First-principles data

## Sc3Ni3In (space group Cmcm, #63)
r²SCAN results
resistivity times mean free path along worst axis: 35.7 ×10⁻¹⁶ Ω m²

## CaLaPdGe2 (space group C2/m)
r²SCAN results
resistivity times mean free path along worst axis: 53.6 ×10⁻¹⁶ Ω m²

## YAg2Al5 (space group Immm, #71)
r²SCAN results
resistivity times mean free path along worst axis: 23.5 ×10⁻¹⁶ Ω m²

## V2Ni2Rh (space group C2/m, #12)
r²SCAN results
resistivity times mean free path along worst axis: 23.6 ×10⁻¹⁶ Ω m²

## MgNb5Ru6 (space group Immm, #71)
r²SCAN results
resistivity times mean free path along worst axis: 22.1 ×10⁻¹⁶ Ω m²

## Ca3NbPd12 (space group P4/mmm, #123)
r²SCAN results
resistivity times mean free path along worst axis: 23.8 ×10⁻¹⁶ Ω m²

## La2AuAl7 (space group P-4m2, #115)
r²SCAN results
resistivity times mean free path along worst axis: 67.4 ×10⁻¹⁶ Ω m²

## Hf2NiAs2 (space group P63/mmc, #194)
r²SCAN results
resistivity times mean free path along worst axis: 48.9 ×10⁻¹⁶ Ω m²

## Y3Pd8In (space group R3m, #160)
r²SCAN results
resistivity times mean free path along worst axis: 24.2 ×10⁻¹⁶ Ω m²

## Sc4Ni2Cu (space group R-3m, #166)
r²SCAN results
resistivity times mean free path along worst axis: 14.7 ×10⁻¹⁶ Ω m²

## Mg8NiAg2 (space group C2/m, #12)
r²SCAN results
resistivity times mean free path along worst axis: 16.0 ×10⁻¹⁶ Ω m²

## Ba2Pt6AlGe (space group C2/m, #12)
r²SCAN results
resistivity times mean free path along worst axis: 53.2 ×10⁻¹⁶ Ω m²